DFT results

Compound & Case & Method & Remark & Result \\
\hline
free-standing HfO$_{2}$ slab (parent phase: polar orthorhombic Pca21, orientation: (011), cation layers: 8) & polar axis along c, 1 NH$_{3}$ adsorbed on each surface per 37 Å² cell & r²SCAN+rVV10 & not checked against measurements; it may have no barrier to the lower form; only metastable & effective CN in cation plane 1, counted from the surface toward which the polarization points 5.8; effective CN in cation plane 2, counted from the surface toward which the polarization points 6.9; effective CN in cation plane 3, counted from the surface toward which the polarization points 6.4; effective CN in cation plane 4, counted from the surface toward which the polarization points 6.5; effective CN in cation plane 5, counted from the surface toward which the polarization points 6.4; effective CN in cation plane 6, counted from the surface toward which the polarization points 6.6 \\
amorphous multicomponent oxide with In, Ga and Zn cations in a mole ratio of 1:3:2 & O atom (bonded to 1 In and 2 Ga; 2.78 Å from the defect) at an O vacancy holding one H (charge -1; as H on metal; the missing O was bonded to 1 In, 1 Ga and 2 Zn; nearest metals Ga at 1.5 Å, Zn at 1.9 Å, Zn at 2.6 Å, In at 2.7 Å and Ga at 3.6 Å) & DFT (r2SCAN) & not checked against measurements; a learned potential made the glass; it may ionize in a larger cell; metals trap two of the electrons, and in HSE06 such forms are almost never as stable as charge +1; without the cell's charged background, about 0.2 eV higher per unit of positive charge; with the core hole its sign may differ & initial-state contribution to the O 1s binding energy shift from the average over O atoms in the defect-free film -0.82 eV; O 1s binding energy shift in the initial-state approximation, relative to the same atom without the defect -0.84 eV \\